Calculated properties

PBEsol run on Ag1 Ga1 Ge1 Se4 (I-4) finished: atomic volume = 24.4 Å3/atom
LDA run on Ca1 Ga1 Sr1 Zn1 (F-43m) finished: formation energy per atom = -0.30 eV per atom
r²SCAN run on Hf2 K1 O6 Sr1 (P4/mmm) finished: formation energy per atom = -3.16 eV per atom
r²SCAN run on In2 Nb1 Rh4 Ta3 (Amm2), +1.6% equibiaxial strain in (010) finished: longest Nb–neighbour distance in the first coordination sphere = 3.413 angstrom, lattice strain perpendicular to the (010) planes = -1.520 %
WC run on Cl4 Cs1 H2 Rb1 (I422) finished: electron band mass = 0.40 m_e
r²SCAN run on MoAl4 (R-3m) finished: mean density of states in a window of roughly ±0.2 eV centred on E_F = 0.417 states/eV per atom, Drude plasma energy ħω_p averaged over directions = 6.783 eV, ab-plane unscreened plasma frequency = 7.375 eV, c-axis Drude plasma frequency = 5.410 eV, product of resistivity and electron mean free path, averaged over directions = 9.576 10⁻¹⁶ Ω m², resistivity–mean free path product in the basal plane = 8.300 10⁻¹⁶ Ω m²
PET-OMAD-S (machine-learned potential) run on Bi1 Cd1 Sb1 Sn1 (I2_12_12_1) finished: formation energy per atom = 0.06 eV per atom
rev-vdW-DF2 run on C1 Mo1 Ti2 (C2/m) finished: minimum optical phonon frequency ω_min at the Γ point (imaginary modes negative) = 121.5 cm-1
HSE06 run on Ag3 Au1 In2 (Pm) finished: mean density of states in a window of roughly ±0.2 eV centred on E_F = 0.205 states/eV per atom
PBEsol run on Zr2Au2GaAl (P-6m2) finished: resistivity–mean free path product in the basal plane = 28.82 10⁻¹⁶ Ω m², bulk resistivity × MFP, c direction = 4.912 10⁻¹⁶ Ω m², ν_H = 0.312, polycrystalline P-wave velocity = 4.546 km/s, polycrystalline shear wave velocity = 2.375 km/s, Debye temperature (elastic) = 302.9 K
PBEsol run on Hf5 In2 Ti1 (C222) finished: atomic volume = 20.5 Å3/atom
MACE-MPA-0 (machine-learned potential) run on Nb4Li3 (P6/mmm) (remark: doubtful: the cell is unstable against strain in DFT) finished: C44 = 28.99 GPa, ν_H = 0.341, polycrystalline P-wave velocity = 4.576 km/s, polycrystalline shear wave velocity = 2.245 km/s, Debye temperature (elastic) = 297.1 K
SevenNet-l3i5 (machine-learned potential) run on Fe3 Ge1 Rh4 (P4/mmm), 8 GPa (remark: doubtful: it relaxed to a cell whose proportions differ from the given one's by over 8%) finished: atomic volume = 12.9 Å3/atom
vdW-DF3-opt1 run on Al (I4/mmm) finished: mean density of states in a window of roughly ±0.2 eV centred on E_F = 0.438 states/eV per atom
r²SCAN run on K3Bi3TeS2Se3 (Cm) finished: atomic volume = 30.5 Å3/atom
PBEsol run on Mg2YAu2 (I4/mmm) finished: minimum optical phonon frequency ω_min at the Γ point (imaginary modes negative) = 66.45 cm-1
HSE06 run on Ga1 Ir1 Rh1 Sc1 (F-43m) finished: atomic volume = 14.8 Å3/atom
rVV10 run on SrBi2O4 (R-3m) finished: theoretical E_g^dir = 2.608 eV
r²SCAN run on Al1 B1 N2 (P-4m2), -1.5% uniaxial deformation along [100] finished: cell length c = 8.238 angstrom, ρ = 3.443 g/cm3, mean nearest-neighbour distance = 1.704 angstrom, min. B–1NN distance = 1.627 angstrom, longest B–neighbour distance in the first coordination sphere = 1.650 angstrom, mean transverse strain ε_trans = 0.220 %
r2SCAN+rVV10 run on Mo1 Ti5 (Cmmm) finished: mean density of states in a window of roughly ±0.2 eV centred on E_F = 1.231 states/eV per atom
HSE06 run on HfScSi (Ima2) finished: theoretical bandgap = 0.00 eV
r²SCAN run on WRu2Pd (P4/mmm) finished: mean density of states in a window of roughly ±0.2 eV centred on E_F = 0.497 states/eV per atom, mean carrier speed at the Fermi energy = 5.516 10⁵ m/s, Drude plasma energy ħω_p averaged over directions = 5.885 eV, ab-plane unscreened plasma frequency = 6.096 eV, c-axis Drude plasma frequency = 5.437 eV, product of resistivity and electron mean free path, averaged over directions = 9.659 10⁻¹⁶ Ω m²
EV93 run on Ba1 F4 Ge1 (Amm2) finished: mean clamped-ion dielectric constant = 2.560, mean long-wavelength refractive index = 1.600
LDA run on Cu1 In1 Y2 (Fm-3m) finished: formation energy per atom = -0.37 eV per atom
PBEsol run on Ag1 Al3 Zr4 (Pmmm) finished: formation energy per atom = -0.36 eV per atom
r²SCAN run on S2 Sc2 Te1 (Immm) finished: formation energy per atom = -1.94 eV per atom
GAM run on CdHg4SeTe4 (R3m) finished: formation energy per atom = -0.12 eV per atom
SevenNet-0+D3(BJ) (machine-learned potential) run on As4 Cl4 S3 Se1 (Cm) (remark: doubtful: it relaxed to a cell whose proportions differ from the given one's by over 8%) finished: atomic volume = 23.7 Å3/atom
PBEsol run on Si3 Y2 (Fdd2) finished: electron-phonon resistivity at 300 K = 47.8 uOhm cm
SG4 run on O4 Pt1 Ti1 (I4_1md) finished: electron band mass = 0.94 m_e
MACE-MPA-0 (machine-learned potential) run on CdAl2Te4 (P4/nbm) finished: atomic volume = 31.1 Å3/atom
WC run on PbSiO4 (C2221) (remark: doubtful: it includes the strain energy of another functional's geometry) finished: formation energy per atom = -1.64 eV per atom